Computed values

r2SCAN predicts that YGe2 in P6/mmm has a formation energy of -0.53 eV per atom.